Compound; Space group; Method; Formation energy [eV/atom]
Ir5Al6; Immm; r²SCAN; -0.99